melt-quenched amorphous InGaZnO4 (quench rate 270 K/ps), O atom (bonded to 2 Ga and 1 Zn; 3.53 Å from the defect) at an O vacancy (charge 0; the missing O was bonded to 2 In and 2 Zn; nearest metals In at 1.4 Å, Zn at 2.0 Å, Zn at 2.0 Å, Zn at 3.3 Å and Ga at 3.3 Å) by DFT (r2SCAN) (remark: such values missed their lab check; a learned potential made the glass; the structure isn't a minimum in HSE06; includes a lasting rearrangement of the glass) => ¹⁷O NMR quadrupolar coupling parameter C_Q 5.49 MHz, η (EFG) 0.55